Calculated properties

Formula; Symmetry; System; Method; Remark; Surface energy [J m-2]
SrIrSi; #129; (100)-oriented surface, slab thickness = 12.2 Å; HSE06; doubtful: it includes the strain energy of another functional's geometry; 1.21
La3Pt4Ge2; C2/m; (010) surface, 8.6 Å film; vdW-DF-cx; doubtful: it includes the strain energy of another functional's geometry; 1.48
Ta3W2Mo3; Immm; (010) surface, 9.0 Å film; r2SCAN; -; 3.08
ScZr₃Cu₄; #123; (110)-oriented surface, slab thickness = 6.8 Å; r2SCAN; -; 1.62
MgRh₂Ni; #119; (100)-oriented surface, slab thickness = 7.5 Å; r2SCAN; -; 1.89
FePd6Au5; Cmmm; (010) surface, 11.9 Å film; PBEsol; -; 1.53
Sc₂PdGa₃; #194; (10-10)-oriented surface, slab thickness = 9.1 Å; PET-OMat-S (machine-learned potential); -; 1.04
NbRhCuIn; F-43m; (110) surface, 4.4 Å film; BLYP; doubtful: it includes the strain energy of another functional's geometry; 0.89
Pt₂Cu₁₃; #2; (001)-oriented surface, slab thickness = 10.9 Å; PET-OMAD-S (machine-learned potential); -; 1.89
Ta₃W₂Mo; #65; (010)-oriented surface, slab thickness = 13.6 Å; EAM (force field); -; 2.14
MoRuGe₄; #11; (010)-oriented surface, slab thickness = 7.0 Å; BEEF-vdW; doubtful: it includes the strain energy of another functional's geometry; 1.23
LiScF4; I41/a; (001) surface, 10.0 Å film; r2SCAN; -; 0.54
La2Cu2Ga; P4/mbm; (101) surface, 5.2 Å film; r2SCAN+D4; -; 1.07
Ba₆Mg₂In; #69; (100)-oriented surface, slab thickness = 9.1 Å; r2SCAN; -; 0.38
FrPbSb; #12; (110)-oriented surface, slab thickness = 8.6 Å; PBEsol; -; 0.30
La₃Co₂Ga₃; #12; (010)-oriented surface, slab thickness = 6.5 Å; PBEsol; -; 1.38